DFT results

| Formula | Space group | Case | Method | Mean atomic volume [A^3/atom] |
|---|---|---|---|---|
| CI4 | I-42m | -0.8% uniaxial strain along [110] | HSE06+D3 | 40.5 |
| SnGe3S4 | Pmmm | - | DFT (PBEsol) | 20.2 |